Simulation summary

monoclinic HfO₂, Ni at an interstitial site, net spin 1 μB at charge +3 and 0 μB at charge +2; DD-r²SCAN (remark: such values missed their lab check); vertical emission energy if radiative (electron capture at charge +3): 4.56 eV; vertical photoionization energy (electron release from charge +2): 6.36 eV
HfZrO4 (Pc), Sc on Hf's site next to a vacancy of O, on the O site with 2 Hf + 1 Zr neighbours at a mean 2.11 Å, net spin 1 μB at charge +2 and 0 μB at charge +1; r²SCAN (remark: one charge would lose its carrier to a band; such energies were too low in their lab check); vertical emission energy if radiative (electron capture at charge +2): 3.61 eV
β-Si₃N₄ (No. 176), Hf at the Si position paired with Ge at the Si position, net spin 0 μB at charge 0 and 1 μB at charge -1; HSE (remark: one charge is never the lowest (negative U); the pair isn't bound at some charges; such energies were too low in their lab check); vertical emission energy if radiative (electron capture at charge 0): 0.23 eV; vertical photoionization energy (electron release from charge -1): 2.16 eV; vertical emission energy if radiative (hole capture at charge -1): 3.60 eV; vertical photoionization energy (hole release from charge 0): 5.53 eV
4H-SiC (No. 186), C self-interstitial paired with P at the C position, on the hexagonal site of C, net spin 1 μB at charge 0 and 0 μB at charge -1; HISS (remark: such values missed their lab check); vertical emission energy if radiative (electron capture at charge 0): 0.55 eV; vertical photoionization energy (electron release from charge -1): 1.51 eV; vertical emission energy if radiative (hole capture at charge -1): 2.17 eV; vertical photoionization energy (hole release from charge 0): 3.13 eV